When the (10-10) surface plane of PtZn2Ga (space group P63/mmc) (a half layer of Ga termination above PtZn2) is calculated with r²SCAN, the outward relaxation of surface Ga atoms relative to the slab center is 0.07 Å.

When the (01-1) surface plane of Fe7(PO4)6 (space group P-1) (O (out of FeO) termination above a half layer of O, Fe (out of FeO) and PO2) is calculated with r²SCAN+U, the outward relaxation of surface O atoms relative to the slab center is -0.07 Å.

We ran r²SCAN+rVV10 on the (101) surface plane of TlSe-type InGaSe2 (Se termination above InGa) and found that its outward relaxation of surface Se atoms relative to the slab center is 0.22 Å.

When the (101) surface plane of Y4GeS3 (space group I4/mmm) (a half layer of YS termination above YS and YGe) is calculated with r²SCAN, the outward relaxation of surface Y atoms relative to the slab center is -0.19 Å and the outward relaxation of surface S atoms relative to the slab center is 0.09 Å.